DFT results

orthorhombic HfTa3Si4 [Pmm2, No. 25], pressure: 10 GPa by GGA-PBE -> lattice constant a 3.240 Å, lattice constant b 8.022 Å, lattice constant c 4.815 Å, density 11.06 g/cm³, mean distance to the nearest neighbour 2.640 Å, shortest distance from Hf to its first shell of neighbours 2.686 Å
rhombohedral Al4HfZrC5 [R3m, No. 160] by GGA-PBEsol -> lattice constant a 3.321 Å, lattice constant c 40.76 Å, density 5.602 g/cm³, mean distance to the nearest neighbour 2.080 Å, shortest distance from Zr to its first shell of neighbours 2.347 Å, longest distance from Zr to its first shell of neighbours 2.365 Å
trigonal ZrHf2C2Si [P3m1, No. 156], ε_biax = -3.6% in the (0001) plane by GGA-PBEsol -> lattice constant a 3.165 Å, lattice constant c 9.533 Å, density 10.05 g/cm³, mean distance to the nearest neighbour 2.322 Å, shortest distance from Hf to its first shell of neighbours 2.198 Å, longest distance from Hf to its first shell of neighbours 2.298 Å
cubic BaTiO3 [Pm-3m], at 3 GPa by GGA-PBE -> lattice constant a 4.009 Å, density 6.008 g/cm³, mean distance to the nearest neighbour 2.171 Å, mean distance from the Ba site to its 12 nearest neighbours 2.835 Å [observed: BaTiO3 (cubic perovskite, Pm-3m) at ambient pressure: a = 4.01 Å (just above 120 C); BaTiO3 (cubic, Pm-3m) at ambient pressure: density = 6.02 g/cm³]
Cd2PI [R3m], -1.5% biaxial strain in the (0001) plane by GGA-PBEsol -> lattice constant a 4.275 Å, lattice constant c 22.83 Å, density 5.277 g/cm³, mean distance to the nearest neighbour 2.572 Å, shortest distance from P to its first shell of neighbours 2.435 Å, longest distance from P to its first shell of neighbours 2.473 Å
orthorhombic AgMn3F10 [Fddd, No. 70] by PBE+U -> lattice constant a 7.546 Å, lattice constant b 13.48 Å, lattice constant c 16.07 Å
LiAgTa2O6 [R32] by GGA-PBEsol -> lattice constant a 5.349 Å, lattice constant c 13.79 Å, density 8.350 g/cm³, mean distance to the nearest neighbour 2.026 Å
orthorhombic RhCo11 [Pmm2, No. 25], pressure: 5 GPa by GGA-PBEsol -> lattice constant a 2.478 Å, lattice constant b 11.90 Å, lattice constant c 4.262 Å, density 9.929 g/cm³, mean distance to the nearest neighbour 2.414 Å, shortest distance from Co to its first shell of neighbours 2.395 Å